Q: What does HSE give for the (110) face of cubic Hf3GeO8 (P-43m) (top layer HfGeO4, then 2 O, from the bulk band edges)?
A: The ionization potential (IP) is 7.80 eV.

Q: What does r²SCAN give for the (11-20) face of hexagonal Y3CuSnS7 (P63) (top layer Y, then Y and 2 S, from the bulk band edges)?
A: The ionization potential (IP) is 4.35 eV.

Q: What does r²SCAN give for the (10-10) face of trigonal GaAlN2 (P3m1) (top layer GaN, then AlN, from the bulk band edges)?
A: The ionization potential (IP) is 6.06 eV.

Task: estimate the HSE result for the (001) face of monoclinic Rb2WBr6 (C2/m) (top layer RbBr3, then W, from the bulk band edges).
Answer: ionization potential (IP) 5.72 eV

Q: What does HSE give for the (10-10) face of trigonal SrGaGeH (P3m1) (top layer GaH, then Ge, from the bulk band edges)?
A: The ionization potential (IP) is 5.21 eV.

Q: What does HSE give for the (211) face of fluorite HfO2 (top layer O (out of HfO2), then HfO (out of HfO2) and HfO2, from the bulk band edges)?
A: The ionization potential (IP) is 8.35 eV.

Task: estimate the r2SCAN+rVV10 result for the (100) face of tetragonal Cd2TeSe (P-4m2) (top layer CdSe, then CdTe, from the bulk band edges).
Answer: ionization potential (IP) 5.62 eV

Task: estimate the HSE result for the (10-10) face of trigonal Ba2InRuO6 (P-3m1) (top layer BaO (out of Ba2InRuO), then 2 O, BaInRu (out of Ba2InRuO) and O, from the bulk band edges).
Answer: ionization potential (IP) 4.71 eV